Calculations on gaseous Sn(Me-amd)2⁺ (doublet, cation of: bis(N,N'-dimethylacetamidinato)tin) with ωB97X-D3(BJ) yield a Hirshfeld charge on the Sn atom of 0.65 e, a Hirshfeld charge on each N,N'-dimethylacetamidinato ligand of 0.18 e, a Hirshfeld spin population on the Sn atom of 0.63 and a Hirshfeld spin population on each N,N'-dimethylacetamidinato ligand of 0.19.